Simulation summary

crystal	space group	case	method	remark	result	expt.
Cr	No. 229	-	r2SCAN	doubtful	density of states N(E) averaged over approximately EF ± 0.2 eV 0.609 states/eV per atom; average vF 5.674 10⁵ m/s; G_VRH 142.3 GPa; Hill Young's modulus EH 366.4 GPa; elastic tensor component C11 569.5 GPa; elastic tensor component C12 145.1 GPa	shear modulus 120 GPa (bcc), Young's modulus 290 GPa (bcc), C11 339.8 GPa (bcc, 298 K), C12 67.8 GPa (single crystal, 293 K)
N1 W1	No. 194	-	PBE	-	density of states N(E) averaged over approximately EF ± 0.2 eV 0.402 states/eV per atom; average vF 7.973 10⁵ m/s	-
4H-Ag	P63/mmc	+0.75% uniaxial strain along [1-100]	r2SCAN	-	density of states N(E) averaged over approximately EF ± 0.2 eV 0.259 states/eV per atom; average vF 14.27 10⁵ m/s	-
body-centered cubic Ta	-	-	WC+SOC	-	density of states N(E) averaged over approximately EF ± 0.2 eV 1.367 states/eV per atom; average vF 5.924 10⁵ m/s	-
rock-salt ScS	Fm-3m	-	PBE	-	density of states N(E) averaged over approximately EF ± 0.2 eV 0.546 states/eV per atom; average vF 7.124 10⁵ m/s; direction-averaged Drude plasma frequency 6.538 eV; orientationally averaged ρλ figure of merit 8.598 10⁻¹⁶ Ω m²	-
C1 N4 Ti5	No. 166	-	PBEsol	-	density of states N(E) averaged over approximately EF ± 0.2 eV 0.379 states/eV per atom	-
Co5 Ge2 Pd1 Si1	No. 38	under an applied pressure of 3 GPa	PBEsol	-	density of states N(E) averaged over approximately EF ± 0.2 eV 0.880 states/eV per atom; spin polarisation of the electronic states near the Fermi level -45.05 %; max. atomic spin moment ms 0.963 μ_B	-
In3 Ni2	No. 164	(0001) biaxial strain, ε = +1%	r2SCAN+rVV10	-	density of states N(E) averaged over approximately EF ± 0.2 eV 0.346 states/eV per atom	-
Si4 Ti1 V1	No. 22	under an applied pressure of 3 GPa	r2SCAN	-	density of states N(E) averaged over approximately EF ± 0.2 eV 0.307 states/eV per atom	-
Au1 Bi1 H4	No. 65	under an applied pressure of 4 GPa	LDA (VWN)	-	density of states N(E) averaged over approximately EF ± 0.2 eV 0.222 states/eV per atom	-
Hf4ZnPbC2	P-6m2	-	MS2	-	density of states N(E) averaged over approximately EF ± 0.2 eV 0.378 states/eV per atom	-
SrCaDySbO6	F-43m	-	r2SCAN	-	density of states N(E) averaged over approximately EF ± 0.2 eV 0.662 states/eV per atom; spin polarisation of the electronic states near the Fermi level -100 %; max. atomic spin moment ms 4.832 μ_B	-
AgAl	Cmmm	-	PBE	-	density of states N(E) averaged over approximately EF ± 0.2 eV 0.283 states/eV per atom; average vF 10.76 10⁵ m/s	-
Co2 Ni1 Si6	No. 71	-	LDA	-	density of states N(E) averaged over approximately EF ± 0.2 eV 0.224 states/eV per atom	-
Nb1 Se5 Ta1	No. 107	-	LDA	-	density of states N(E) averaged over approximately EF ± 0.2 eV 0.506 states/eV per atom	-
Re2 Ta1 Ti1	No. 47	(010) biaxial strain, ε = +2%	PBE	-	density of states N(E) averaged over approximately EF ± 0.2 eV 0.512 states/eV per atom	-